Computed values

Calculations on C3H5N5O6 [P-1] with r²SCAN+rVV10 yield an elastic stiffness C44 of 11.9 GPa, an elastic stiffness C55 of 13.5 GPa, an elastic stiffness C66 of 11.3 GPa, an elastic stiffness C14 of 2.7 GPa, an elastic stiffness C15 of -10.4 GPa and an elastic stiffness C16 of -6.3 GPa. Calculations on ZrAuInGa [Pmmm] with DFT-r2SCAN yield an elastic stiffness C11 of 177 GPa, an elastic stiffness C12 of 92.2 GPa, an elastic stiffness C13 of 96.7 GPa, an elastic stiffness C22 of 180 GPa, an elastic stiffness C23 of 74.3 GPa and an elastic stiffness C33 of 164 GPa.